First-principles data

When MgGa2 (Pbam, #55) is calculated with r2SCAN, the N_4s(EF) of Ga in states/(eV·Ga atom) is 0.072 and the N_4p(EF) of Ga in states/(eV·Ga atom) is 0.26. We ran HSE06 on Mg4SnS6 (Cc, #9) and found that its computed E_gap is 3.43 eV. When RbBaFe2Cl8 (C2/m, #12) is calculated with r2SCAN+U+rVV10, the Cl 3p electron count per atom (filled states) is 5.7 and the occupied Cl 3p band center relative to the Fermi level is -3.04 eV. When TiVCoAl (F-43m, #216) is calculated with r2SCAN, the formation energy relative to the convex hull is 31 meV per atom, the E_coh is 4.83 eV per atom and the ρ is 5.66 g/cc.